First-principles data

Crystal, Symmetry, Method, Remark, Bulk modulus [GPa]
CaGa2O4 (calcium gallate), Fd-3m, DFT (LDA), -, 172
HfSiGe2O8, Pmmm, DFT (PBEsol), -, 231
Cu3CdZn2O6, P3m1, SevenNet-l3i5 (machine-learned potential), -, 116
CaRh3SiGe, P-6m2, hybrid DFT (HSE06), -, 160
AuB4, R-3m, MACE-MPA-0 (machine-learned potential), doubtful: the cell is unstable against strain in DFT, 211
MgCd3SeTe3, R3m, PET-OMat-S (machine-learned potential), -, 36
Ti3C2P, P63/mmc, PET-MAD-S 1.6 (machine-learned potential), -, 198
Ca2Pt3Si, R-3m, DFT (PBEsol), -, 138
LaYTl2Te2S2, P2/m, DFT (PBEsol), -, 36
V4Ru6ZnIn, I4/mmm, DFT (PBEsol), -, 237
Ba8Ge2AsP, I4/mmm, PET-MAD-S 1.6 (machine-learned potential), -, 27
ZnSeO4 (zinc selenate), I4_1/a, rVV10, -, 52
Cs2Sr2PAs, P4mm, DFT (PBEsol), -, 20
Zn2ZrO4, Imma, rigid-ion Morse (force field), -, 161
Cd4SSe2Te, Amm2, Stillinger-Weber (force field), -, 52
Ca2HgNP, P4/mmm, DFT (PBEsol), -, 74